Simulation summary

Compound & Case & Functional & Remark & Result \\
\hline
Co(tmeda)Cl$_{2}$/purge/SiH$_{2}$I$_{2}$/purge thermal ALD cycle for CoSi on CoSi(100) (Co/Si termination) & doses: 10 Pa for 2 s then 100 Pa for 10 s, with 5 s purges, tmeda: tetramethylethylenediamine & a mean-field microkinetic model on RPBE//rev-vdW-DF2 (worse than guessing on published processes) & this model missed its lab check; growth from the precursor alone may be false; the precursor already loosens a ligand as it lands; the model has no sink for the precursor's carbon, so any that stays limits growth; some by-products' volatility is assumed; self-limited growth, off the film's composition; the amount may depend on the film's assumed reach & net Co growth per cycle (200 °C) 12 atoms/nm²; net Si growth per cycle (200 °C) 24 atoms/nm²; net Co growth per cycle (300 °C) 11 atoms/nm²; net Si growth per cycle (300 °C) 23 atoms/nm²; net Co growth per cycle (400 °C) 15 atoms/nm²; net Si growth per cycle (400 °C) 30 atoms/nm² \\
CoSi$_{2}$ thermal ALD with alternating Co(CH$_{2}$CHCH$_{2}$)(CO)$_{3}$ and SiH$_{2}$Cl$_{2}$ pulses, Co(CH$_{2}$CHCH$_{2}$)(CO)$_{3}$ first, on Si-terminated CoSi$_{2}$(111) & doses: 10 Pa for 2 s then 100 Pa for 10 s, with 5 s purges & a mean-field microkinetic model on rev-vdW-DF2 (worse than guessing on published processes) & this model missed its lab check; growth from the precursor alone may be false; the model has no sink for the precursor's carbon, so any that stays limits growth; saturation is unsure, as dense layers rebuild the surface; unlimited, CVD-like growth from an endless supply of gas, with solid C favoured & net Co growth per cycle (400 °C) 12 atoms/nm²; net Si growth per cycle (400 °C) 21 atoms/nm² \\